First-principles data

Calculations on Na₆HF₅ (C2/m, monoclinic) with r2SCAN meta-GGA yield an E(VB) − E(VB−1) of 2.46 eV.
Calculations on C₇H₅NO₃S (P2₁/c, monoclinic) with r2SCAN+rVV10 yield an E(VB) − E(VB−1) of 0.00 eV.